1. Pd<sub>5</sub>Ag (P4/mmm), neutral point defect Va<sub>Pd</sub> (site 2 of 3), 54-site supercell, μ_Pd at the Pd-rich limit: r2SCAN+D3(BJ) (remark: doubtful: it includes the strain energy of another functional's geometry) ΔE<sub>f</sub> 1.59 eV
2. La2FePdO6 (R-3), neutral La vacancy, 30-atom cell, from the pure elements: PBEsol (remark: not the ground state; doubtful) ΔE<sub>f</sub> 8.25 eV
3. Hf<sub>2</sub>CoAl<sub>8</sub> (P4/mmm), neutral point defect Va<sub>Al</sub> (site 2 of 3), supercell size: 33 atoms, reference: pure elements: HSE06 (remark: doubtful: it includes the strain energy of another functional's geometry) ΔE<sub>f</sub> 1.51 eV
4. Mg<sub>3</sub>In<sub>2</sub>SnO<sub>8</sub> (Cm), neutral point defect Li<sub>i</sub>, supercell size: 28 atoms, reference: pure elements: rev-vdW-DF2 (remark: doubtful: it includes the strain energy of another functional's geometry) ΔE<sub>f</sub> -0.24 eV
5. ordered Mg<sub>0.25</sub>Cd<sub>0.625</sub>Zn<sub>0.125</sub>S (Cm), neutral point defect Zn<sub>Cd</sub> (site 1 of 5), supercell size: 32 atoms, reference: pure elements: PET-MAD-S 1.6 (machine-learned potential) ΔE<sub>f</sub> -0.25 eV
6. Sc<sub>5</sub>Sn<sub>3</sub> (P6<sub>3</sub>/mcm), neutral point defect H<sub>i</sub>, 32-site supercell, μ_Sn at the Sn-rich limit: LDA (remark: doubtful: it includes the strain energy of another functional's geometry) ΔE<sub>f</sub> -1.04 eV
7. Ba<sub>8</sub>AuAg<sub>3</sub> (R-3m), neutral point defect Va<sub>Ba</sub> (next to 2 Ag and 1 Au), supercell size: 24 atoms, reference: pure elements: r2SCAN+D4+SOC (remark: doubtful: it includes the strain energy of another functional's geometry) ΔE<sub>f</sub> 1.68 eV
8. K<sub>2</sub>NaInBr<sub>4</sub> (P2/m), neutral point defect Va<sub>K</sub> (site 2 of 2), supercell size: 32 atoms, reference: pure elements: r2SCAN+D3(BJ) ΔE<sub>f</sub> 3.70 eV
9. trigonal BaSi<sub>2</sub>, neutral point defect Ba<sub>Si</sub>, 54-site supercell, μ_Si at the Si-rich limit: r²SCAN ΔE<sub>f</sub> 4.30 eV
10. La<sub>6</sub>SnO<sub>12</sub> (R-3), neutral point defect La<sub>i</sub>, supercell size: 38 atoms, reference: pure elements: AM05 (remark: doubtful: it includes the strain energy of another functional's geometry) ΔE<sub>f</sub> -7.34 eV
11. Ga3PAs2 (C2221), neutral As-on-P antisite, 24-atom cell, from the pure elements: MACE-MPA-0+D3(BJ) (machine-learned potential) ΔE<sub>f</sub> 0.26 eV
12. Nb<sub>2</sub>Co<sub>3</sub>Cu (R-3m), neutral point defect Cu<sub>Co</sub>, supercell size: 24 atoms, reference: pure elements: HSE06 (remark: doubtful: it includes the strain energy of another functional's geometry) ΔE<sub>f</sub> -0.23 eV
13. ZrTi<sub>4</sub>NbN<sub>6</sub> (P3m1), neutral point defect Zr<sub>Nb</sub>, supercell size: 48 atoms, reference: pure elements: HSE06 (remark: doubtful: it includes the strain energy of another functional's geometry) ΔE<sub>f</sub> -1.55 eV
14. Ti4TaAl5 (P2/m), neutral Ta-on-Ti antisite (next to 8 Al and 4 Ti), 30-atom cell, from the pure elements: PBEsol ΔE<sub>f</sub> 0.34 eV
15. NbWMoCo<sub>5</sub> (Amm2), neutral point defect Va<sub>W</sub>, supercell size: 32 atoms, reference: pure elements: r²SCAN (remark: doubtful) ΔE<sub>f</sub> 2.51 eV
16. LaYMn4Si4 (P4/mmm), neutral Si-on-Mn antisite, 30-atom cell, from the pure elements: LDA (remark: doubtful: it includes the strain energy of another functional's geometry) ΔE<sub>f</sub> 0.41 eV